Computed values

[B3LYP-D4/C-PCM with no outer waters] aqueous species Cu(C₂H₂O₂S)(H₂O)₂⁻, distorted T-shaped, singlet, ligand bound by 1 thiol S; ligand, in any protonation state: thioglycolate: highest harmonic wavenumber = 3825 cm-1
[B3LYP-D4/C-PCM with no outer waters] [La(HO₂)₃(H₂O)₃]⁰(aq), roughly tricapped trigonal prismatic, singlet, ligand bound by 3 O and 3 OH, protonated at coordinated O ×3; ligand, in any protonation state: peroxide: highest harmonic wavenumber = 3840 cm-1
[B3LYP-D4/C-PCM with no outer waters] Cu(C₂H₇NO)(H₂O)₂⁺ (aq), T-shaped, singlet, ligand bound by 1 amine N, protonated at alcohol O; ligand, in any protonation state: ethanolamine: highest harmonic wavenumber = 3818 cm-1
[B3LYP-D4/C-PCM with no outer waters] aqueous C8H6O4, singlet, protonated at carboxyl O ×2; ligand, in any protonation state: phthalate: highest harmonic wavenumber = 3701 cm-1
[B3LYP-D4/C-PCM with no outer waters] Ni(C₁₀H₈N₂)(H₂O)₄²⁺ (aq), octahedral, triplet, ligand bound by 2 ring N; ligand, in any protonation state: 2,2′-bipyridine: highest harmonic wavenumber = 3826 cm-1
[B3LYP-D4/C-PCM with no outer waters] [B(C₄H₄O₆)(OH)]⁰(aq), trigonal planar, singlet, ligand bound by 2 alcohol O, protonated at carboxyl O ×2; ligand, in any protonation state: L-tartrate: highest harmonic wavenumber = 3802 cm-1
[B3LYP-D4/C-PCM with no outer waters] Ag(C₂H₃N₃)(H₂O)₂⁺ (aq), distorted T-shaped, singlet, ligand bound by 1 ring N, protonated at ring N; ligand, in any protonation state: 1,2,4-triazole: highest harmonic wavenumber = 3842 cm-1
[B3LYP-D4/C-PCM with no outer waters] aqueous [Ru(C6H4O2)(H2O)4], octahedral, singlet, ligand bound by 2 phenolic O; ligand, in any protonation state: catecholate: highest harmonic wavenumber = 3816 cm-1
[B3LYP-D4/C-PCM with no outer waters] aqueous [Cu(SO4)2(H2O)4]²⁻, octahedral, doublet, ligand bound by 2 sulfuryl O; ligand, in any protonation state: sulfate: highest harmonic wavenumber = 3817 cm-1
[B3LYP-D4/C-PCM with no outer waters] aqueous [Al(C6H4NO2)(H2O)4]²⁺, octahedral, singlet, ligand bound by 1 carboxyl O and 1 ring N; ligand, in any protonation state: picolinate: highest harmonic wavenumber = 3807 cm-1
[B3LYP-D4/C-PCM with no outer waters] Cu(C₄H₄NO₂)(H₂O)₄⁺ (aq), square pyramidal, doublet, ligand bound by 1 amide N; ligand, in any protonation state: succinimidate: highest harmonic wavenumber = 3837 cm-1
[B3LYP-D4/C-PCM with no outer waters] Cu(C₂H₈N₂)(H₂O)⁺ (aq), distorted trigonal planar, singlet, ligand bound by 2 amine N; ligand, in any protonation state: ethylenediamine: highest harmonic wavenumber = 3823 cm-1
[B3LYP-D4/C-PCM with no outer waters] [Sn(NH₃)(OH)₄(H₂O)]⁰(aq), distorted octahedral, singlet: highest harmonic wavenumber = 3813 cm-1
[B3LYP-D4/C-PCM with no outer waters] [RuO(O₂)(OH)₂(H₂O)]⁰(aq), trigonal bipyramidal, triplet, ligand bound by 1 O; ligand, in any protonation state: peroxide (remark: a ligand is largely a radical, so the oxidation state is only formal): highest harmonic wavenumber = 3787 cm-1
[B3LYP-D4/C-PCM with no outer waters] aqueous species RuF(OH)₃(H₂O)₂⁻, octahedral, doublet: highest harmonic wavenumber = 3806 cm-1
[B3LYP-D4/C-PCM with no outer waters] [Cu(NO₃)₂(H₂O)₄]⁰(aq), octahedral, doublet, ligand bound by 2 O; ligand, in any protonation state: nitrate: highest harmonic wavenumber = 3838 cm-1